Simulation summary

Within r2SCAN, Al22PrO34 (P1, #1) is found to have a density of 3.47 g/cm³ and an energy above competing phases of 57 meV/atom.